Simulation summary

We ran r2SCAN on r2SCAN+rVV10 geometries on intact adsorbed HF on clean (-111) face of ZrO2 in the monoclinic phase (surface coverage 0.75 nm⁻²) (remark: at best metastable, as a reacted form is lower) and found that its change in vacuum level on adsorption (after minus before) is 0.27 eV.